cubic Sc2O3, vacancy–aluminum complex (V_O–Al_Sc), minimum-energy configuration at every charge state by HSE06 (remark: the supercell may bias an open shell's anisotropy; not checked against measurements) -> min. slope of formation energy vs. (001) biaxial tensile strain across orientational variants of the defect, q = +1, E_F = VBM 64 meV/%, biaxial strain coefficient of the defect formation energy ((001) plane, tensile positive), highest value over all orientations, charge state +1, Fermi energy at the valence-band edge 113 meV/%, rate of change of the formation energy with uniaxial-stress tensile strain along [110], q = +1, Fermi energy at the valence band edge, lowest value over orientations 17 meV/%, upper limit over orientations of the formation energy vs. tensile strain slope, uniaxial stress along [110], charge +1, Fermi energy at the valence band edge 66 meV/%
α-Al2O3 [R-3c], C on Al's site next to a vacancy of Al, in its lowest form at each charge by DD-r2SCAN (remark: the supercell may bias an open shell's anisotropy; not checked against measurements) -> dΔE_f/dε for (001) in-plane biaxial strain (positive in tension), q = -1, ε_F = 0 at the VBM -52 meV/%, rate of change of the formation energy with uniaxial-stress tensile strain along [100], q = -1, Fermi energy at the valence band edge, lowest value over orientations -41 meV/%, upper limit over orientations of the formation energy vs. tensile strain slope, uniaxial stress along [100], charge -1, Fermi energy at the valence band edge 17 meV/%
rutile SnO2 [P42/mnm], N on O's site next to Nb on Sn's site, in its lowest form at each charge by DD-r2SCAN (remark: the pair may not be bound; the supercell may bias an open shell's anisotropy; not checked against measurements) -> dΔE_f/dε for (001) in-plane biaxial strain (positive in tension), q = +1, ε_F = 0 at the VBM -50 meV/%, strain derivative of the defect formation energy under uniaxial tension along [100], charge state +1, Fermi level at the VBM -10 meV/%
β-Ga2O3 [No. 12], zinc–tin complex (Zn_Ga–Sn_Ga), minimum-energy configuration at every charge state by HSEsol (remark: the supercell may bias an open shell's anisotropy; not checked against measurements) -> dΔE_f/dε for (001) in-plane biaxial strain (positive in tension), q = +1, ε_F = 0 at the VBM -146 meV/%, strain derivative of the defect formation energy under uniaxial tension along [100], charge state +1, Fermi level at the VBM -19 meV/%
alpha-quartz SiO2 [P3221], Ga on Si's site next to Mg on Si's site, in its lowest form at each charge by DD-r2SCAN (remark: the supercell may bias an open shell's anisotropy; not checked against measurements) -> slope of the defect formation energy versus biaxial strain in the (001) plane (tensile positive) for charge state 0 -53 meV/%, strain derivative of the defect formation energy for uniaxial stress along [100] (tensile strain positive), charge state 0, minimum over defect orientations -45 meV/%, dE_f/dε for uniaxial stress ∥ [100] (ε > 0 in tension, q = 0, max. over orientations) 8 meV/%
monoclinic HfO2 [No. 14], lanthanum–carbon complex (La_Hf–C_O), minimum-energy configuration at every charge state by HSE06 (remark: the supercell may bias an open shell's anisotropy; not checked against measurements) -> slope of the defect formation energy versus biaxial strain in the (001) plane (tensile positive) for charge state 0 -236 meV/%, strain derivative of the defect formation energy under uniaxial tension along [100], charge state 0 -69 meV/%
monoclinic ZrO2 [No. 14], scandium–nitrogen complex (Sc_Zr–N_O), minimum-energy configuration at every charge state by r2SCAN (remark: the supercell may bias an open shell's anisotropy; not checked against measurements) -> dΔE_f/dε for (001) in-plane biaxial strain (positive in tension), q = +1, ε_F = 0 at the VBM -8 meV/%, strain derivative of the defect formation energy under uniaxial tension along [100], charge state +1, Fermi level at the VBM -28 meV/%